Q: What does optPBE-vdW give for Co substituting for Ni in V6IrNi (Pm-3) (1 in 4) (remark: doubtful: it includes the strain energy of another functional's geometry)?
A: The ΔE_sub is -0.16 eV.

Task: estimate the HSE06 result for a substitutional Cd impurity at the Ca site (Cd_Ca) in Au4Y2MgCa (R-3m) (1 in 4) (remark: doubtful: it includes the strain energy of another functional's geometry).
Answer: ΔE_sub 0.41 eV

Task: estimate the r2SCAN+D3(BJ) result for a substitutional Sr impurity at the Ba site (Sr_Ba) in BaLiAs (P-6m2) (1 in 8).
Answer: ΔE_sub 0.11 eV

Task: estimate the HSE06 result for a substitutional Zr impurity at the Nb site (Zr_Nb) (site 3 of 4) in Pd3IrNb4Si4 (Pm) (1 in 8).
Answer: ΔE_sub -0.82 eV

Q: What does r2SCAN give for a substitutional Mo impurity at the W site (Mo_W) in RuWB4 (P-6m2) (1 in 4)?
A: The ΔE_sub is -0.07 eV.

Task: estimate the MACE-MPA-0 (machine-learned potential) result for a substitutional La impurity at the Ba site (La_Ba) in Hf2SrBa2O7 (I4/mmm) (1 in 4).
Answer: ΔE_sub -0.41 eV

Q: What does r2SCAN give for a substitutional Cu impurity at the Co site (Cu_Co) in WCoP2 (P6_3/mmc) (1 in 8)?
A: The ΔE_sub is 1.14 eV.

Q: What does r2SCAN give for a substitutional Rh impurity at the Ru site (Rh_Ru) in B20 RuSi (1 in 16)?
A: The ΔE_sub is -0.02 eV.